DFT results

- BaAg2SnS2Se2 (No. 5), +2% (001) biaxial strain, out-of-plane dimension fixed: DFT-PBEsol theoretical minimum vertical band gap 0.493 eV
- Ag3InGa2O6 (No. 12): DFT-PBEsol theoretical electronic band gap 0.48 eV
- GaAl2As2P (I-4m2): DFT-r2SCAN theoretical minimum vertical band gap 1.818 eV
- BaZrWO6 (No. 149): r2SCAN+rVV10 atomic volume 15.7 Å3/atom
- TiCoAl5 (P4/mmm): EAM (force field) (remark: doubtful: it relaxed to a cell whose proportions differ from the given one's by over 8%) lowest Γ-point phonon frequency excluding acoustic modes (imaginary reported as negative) 96.13 cm-1
- RbGaGeBr6 (No. 149), constrained to the RbScGeBr6 lattice: DFT-HSE06 theoretical electronic band gap 2.96 eV
- ZrMoN2 (No. 174): r2SCAN-L atomic volume 11.8 Å3/atom
- lead dioxide (PbO2) (No. 141), -1.5% (100) biaxial strain: DFT-HSE06 theoretical minimum vertical band gap 1.574 eV
- Ru7Rh (No. 42): DFT-r2SCAN atomic volume 13.5 Å3/atom
- zinc silicon nitride (ZnSiN2) (No. 166), ε_[11-20] = +1%, uniaxial: DFT-PBEsol theoretical electronic band gap 2.14 eV
- Co4NiPd3Si4 (No. 121), constrained to the Pt4NiPd3Si4 lattice: DFT-PBEsol mean NN distance 2.327 angstrom, mean first-shell distance at the Co site 2.254 angstrom
- BeZn2STe2 (No. 186), -1.5% (11-20) biaxial strain: PET-OMAD-S (machine-learned potential) E_strain 3.752 meV/atom, average in-plane stress (σxx + σyy)/2 (tensile > 0) -1.753 GPa
- Sc2SbBi (No. 194), pressure: 1 GPa: DFT-PBEsol lowest Γ-point phonon frequency excluding acoustic modes (imaginary reported as negative) 59.34 cm-1
- Hf2C (No. 164): HSEsol theoretical electronic band gap 0.00 eV
- silver zinc tin sulfide (Ag2ZnSnS4) (No. 121), +1% (110) biaxial strain, out-of-plane dimension fixed: PET-OMAD-S (machine-learned potential) (remark: without LO-TO splitting) highest phonon wavenumber at q = 0 (without LO–TO splitting) 320 cm-1
- Sn2CN4 (No. 41): DFT-r2SCAN theoretical electronic band gap 2.13 eV
- Hf2ZnGa3 (No. 166): DFT-PBEsol (remark: without LO-TO splitting) highest phonon wavenumber at q = 0 (without LO–TO splitting) 311 cm-1
- TlHHfF6 (P1): HSE12 atomic volume 19.8 Å3/atom
- AgBrCl (P21/m): r2SCAN+D3(BJ) E_f -0.51 eV/atom
- InAl3AsSb3 (R3m): M06-HF theoretical electronic band gap 4.31 eV
- ZrGa2 (Cmcm): LAK (remark: doubtful: it includes the strain energy of another functional's geometry) E_f -0.45 eV/atom
- CaPdRuSi2 (No. 119): DFT-PBEsol lowest Γ-point phonon frequency excluding acoustic modes (imaginary reported as negative) 163.4 cm-1
- CaYAsS (No. 160): DFT-r2SCAN E_f -2.07 eV/atom
- NbZn2Ag (P4/mmm): DFT (LDA) atomic volume 14.9 Å3/atom